Simulation summary

formula; space group; functional; a-axis lattice constant [angstrom]; c [angstrom]; ρ [g cm⁻³]; average distance from each atom to its closest neighbor [angstrom]; d_min(O–first shell) [angstrom]; longest center-to-vertex distance in the O coordination polyhedron [angstrom]
Sr2RuSnO6; I4/m; GGA-PBEsol; 5.580; 8.107; 6.461; 2.105; 1.981; 2.072